Calculated properties

r²SCAN gives GeSiC (space group I-4m2) a lattice constant a of 3.383 Å and a lattice constant c of 14.65 Å.
SevenNet-0+D3(BJ) (machine-learned potential) predicts that a neutral S vacancy (site 2 of 3) in Zr2Hf2S3Se5 (space group P1) (48-site supercell, all Δμ = 0 relative to the elemental phases) has a defect formation energy of 3.1 eV.
SevenNet-l3i5 (machine-learned potential) predicts that substitutional Bi on the Mn site in Ni2In-type CoMnGe (1-in-12 replacement) has a substitution energy of 3.1 eV.
MACE-MPA-0 (machine-learned potential) predicts that IrRh2Al4 (space group Cmmm) has an energy of formation of -0.9 eV per atom.
r2SCAN+rVV10 predicts that In2ZnMg6 (10-10) (space group P-62m) (14.0-Å-thick slab) has a work function of 4.0 eV.
r²SCAN gives Ga4CoRu2Sc (space group R-3m) an energy of formation of -0.4 eV per atom.
HLE16 predicts that WZnCd2O6 (space group P2_1/c) has a mean electron mass of 1.12 electron masses.
PBEsol+DMFT gives a (101)-oriented film of In2Co (~8 Å thick, outermost Co replaced by Fe) a largest lasting moment of a d shell in the paramagnet of 1.480 μB, a largest instantaneous moment of a d shell of 2.169 μB and a mass enhancement of the quasiparticles of 3.067.